First-principles data

Compound & Space group & Method & Average Bader charge of Ca [e] & Average Bader charge of Mg [e] & Average Bader charge of Zn [e] \\
\hline
Ca2 Mg2 Zn1 & #15 & r2SCAN meta-GGA & 1.26 & 0.08 & -2.68 \\